Computed values

Task: estimate the r²SCAN result for BaF3 (Pmmn).
Answer: energy above the ground-state hull 13 meV/atom, atomisation energy per atom 4.31 eV per atom and ρ 4.84 g/cm3

Task: estimate the r2SCAN+rVV10 result for K4CdBr6 (R-3c).
Answer: shear modulus G 10.1 GPa, elastic modulus 25.6 GPa, transverse contraction ratio 0.27, ρ 3.50 g/cm3, modulus of hydrostatic compression 18.3 GPa and universal anisotropy factor A_U 0.11

Task: estimate the r2SCAN shifted to the HSE06 gap result for GdRhO3 (Pnma).
Answer: refractive index for 589 nm light polarised parallel to the a-axis 2.97, refractive index n_b at 589 nm 2.78 and refractive index for 589 nm light polarised parallel to the c-axis 2.86

Q: What does r²SCAN give for MgNiIn4 (I4/mcm)?
A: The ε″ (interband, 3 eV) is 15 and the ε″ (interband, 5 eV) is 3.4.

Q: What does r2SCAN+SOC give for AlS (Pnnm)?
A: The magnitude of the valence-band spin splitting is 0.00 meV, the linear spin-splitting coefficient for holes is 0.00 eV Å, the SOC-induced conduction-band spin splitting is 0.00 meV and the conduction-band spin-splitting constant α is 0.00 eV Å.

Q: What does r²SCAN give for Na3AgIn2 (Fd-3m)?
A: The silver 4d density of states at the Fermi energy per eV per silver atom is 0.047, the indium 5s density of states at the Fermi energy per eV per indium atom is 0.14 and the indium 5p density of states at the Fermi energy per eV per indium atom is 0.56.

Q: What does r²SCAN give for Ag2Zn2Ga7 (C2/c)?
A: The n(Ag 4d) per atom summed over filled states is 9.8, the mean energy of the filled silver 4d states measured from the Fermi level is -5.28 eV, the n(Zn 3d) per atom summed over filled states is 9.9, the mean energy of the filled zinc 3d states measured from the Fermi level is -7.83 eV, the n(Ga 4s) per atom summed over filled states is 1.2 and the mean energy of the filled gallium 4s states measured from the Fermi level is -6.28 eV.

Task: estimate the r²SCAN result for BaZn5 (Cmcm).
Answer: width of the hyperbolic region 0.00 eV and ⟨ε_2^inter⟩ (800–2500 nm) 35

Q: What does r²SCAN give for IrGa3 (Imm2)?
A: The real part of the dielectric function at 633 nm is 15 and the imaginary part of the relative permittivity at 633 nm is 23.

Q: What does r2SCAN+rVV10 give for C8H8Cl3N3O4S2 (P-1)?
A: The formation energy per atom is -0.33 eV per atom.

Task: estimate the HSE06 result for AgSnH2F8 (P-1).
Answer: theoretical energy gap 3.18 eV

Task: estimate the r²SCAN result for Y3Ni4B4C3 (I4/mmm).
Answer: bare conduction-electron plasma energy E_p 3.21 eV, unscreened plasma energy (minimum over polarisation directions) 2.62 eV, lowest plasmon energy 18.90 eV, absorptance averaged over the solar spectrum in the opaque limit 48 %, daylight transmission at 10 nm thickness 24 % and width of the hyperbolic region 0.00 eV

Task: estimate the HSE06 result for ZrVO4 (I41/a).
Answer: theoretical energy gap 2.17 eV

Task: estimate the r²SCAN result for Ca2Au2In3Ga (Cm).
Answer: ε″ (interband, 3 eV) 14 and ε″ (interband, 5 eV) 4.5

Q: What does r²SCAN give for MoRhPd (I4mm)?
A: The palladium electric field gradient (V_zz) is 4.18 ×10²¹ V/m², the quadrupole asymmetry parameter for palladium is 0.00, the Pd quadrupolar coupling magnitude is 66.7 MHz and the Pd NQR frequency ν_NQR (highest line) is 20.0 MHz.

Task: estimate the r²SCAN result for RbAg5S3 (P-62c).
Answer: first-neighbor distance r(Ag–S) 2.39 Å and first-neighbor distance r(Rb–S) 3.31 Å

Task: estimate the HSE06 result for Li4MnPtO6 (C2).
Answer: theoretical energy gap 3.11 eV

Task: estimate the r2SCAN+U result for CuMn4O8 (C2/m).
Answer: energy above the ground-state hull 48 meV/atom and ρ 4.49 g/cm3

Task: estimate the r2SCAN+rVV10 result for C6H15NO8 (P21).
Answer: nitrogen electric field gradient (V_zz) 2.20 ×10²¹ V/m², quadrupole asymmetry parameter for nitrogen 0.54, N quadrupolar coupling magnitude 1.09 MHz and N NQR frequency ν_NQR (highest line) 0.963 MHz

Task: estimate the r²SCAN result for Y8S7 (Fm-3m) (remark: metallic, and in good metals electrons carry most of the heat).
Answer: Pugh's ductility index (B/G) 1.99, longitudinal speed of sound 5.69 km/s, v_t 3.13 km/s, average speed of sound 3.48 km/s, Θ_D 369 K and minimum lattice contribution to the thermal conductivity 0.84 W/m-K

Task: estimate the HSE06 result for MgGa2SnN4 (I-42m).
Answer: theoretical energy gap 2.40 eV

Q: What does r²SCAN give for SmFeB4 (Pbam)?
A: The C44 is 162 GPa, the C55 is 166 GPa and the C66 is 204 GPa.

Task: estimate the r²SCAN result for Ba4CuAu (P21/c).
Answer: bare plasma frequency ω_pl 2.24 eV, square root of the mean-square Fermi velocity 3.18 ×10⁵ m/s, ρ_0λ product 34.1 ×10⁻¹⁶ Ω m², minimum plasma energy ħω_p 1.77 eV, maximum plasma frequency 2.60 eV and ρλ product along the best axis 26.8 ×10⁻¹⁶ Ω m²

Task: estimate the r²SCAN result for YPdGa4 (Cmcm).
Answer: n(Ga 4p) per atom summed over filled states 2.1 and mean energy of the filled gallium 4p states measured from the Fermi level -3.65 eV